Simulation summary

Calculations on the copper cobalt germanide CuCo2Ge2 [Pmma] with PBE yield an a-axis length of 5.014 Å, a b-axis lattice constant of 3.873 Å and a unit-cell edge length c of 6.688 Å. With PBEsol, we obtain for the barium lead niobium oxide BaPbNb2O6 [P4mm] (under biaxial strain of +1% in the (001) plane) an a-axis length of 5.811 Å, a unit-cell edge length c of 4.034 Å, a density of 7.636 g/cc, a ⟨dNN⟩ of 2.177 Å, a shortest Nb nearest-neighbour distance of 2.007 Å and a distance from Nb to its farthest first-shell neighbor of 2.055 Å. With PBE, we obtain for the barium iron copper arsenide BaFeCu9As4 [C2/m] an a-axis length of 23.83 Å, a b-axis lattice constant of 4.013 Å, a unit-cell edge length c of 9.976 Å and a ∠(a, c) of the conventional cell of 94.10 degrees. Calculations on WReS4 [P-6m2] (at 1.5 GPa) with rev-vdW-DF2 yield an a-axis length of 3.152 Å, a unit-cell edge length c of 12.02 Å, a density of 7.999 g/cc and a ⟨dNN⟩ of 2.408 Å. Calculations on the cadmium mercury sulfide CdHg2S3 [Cm] (under biaxial strain of -2% in the (100) plane) with PBEsol yield an a-axis length of 7.301 Å, a b-axis lattice constant of 12.21 Å, a unit-cell edge length c of 7.043 Å, a density of 6.818 g/cc, a ⟨dNN⟩ of 2.515 Å and a shortest S nearest-neighbour distance of 2.511 Å. Calculations on Ag2InSn [P3m1] (-2% biaxial strain in the (0001) plane) with PBEsol yield an a-axis length of 3.194 Å, a unit-cell edge length c of 18.52 Å, a density of 9.117 g/cc, a ⟨dNN⟩ of 2.906 Å, a shortest Sn nearest-neighbour distance of 2.940 Å and a distance from Sn to its farthest first-shell neighbor of 3.194 Å. Calculations on Pt2GeSi [Pmn21] with PBE yield an a-axis length of 3.653 Å, a b-axis lattice constant of 5.798 Å, a unit-cell edge length c of 6.092 Å, a density of 12.63 g/cc, a ⟨dNN⟩ of 2.483 Å and a shortest Ge nearest-neighbour distance of 2.523 Å. With PBEsol, we obtain for the lanthanum yttrium tantalum oxide LaYTa2O8 [P2] (under biaxial strain of +2% in the (010) plane) an a-axis length of 5.302 Å, a b-axis lattice constant of 5.444 Å, a unit-cell edge length c of 5.486 Å, a density of 7.581 g/cc, a ⟨dNN⟩ of 2.007 Å and a shortest Ta nearest-neighbour distance of 1.877 Å.